DFT results

Crystal & Space group & Theory & Calculated energy band gap [eV] \\
\hline
K3LaAs2 & Ibam & HSE06 hybrid DFT & 1.36 \\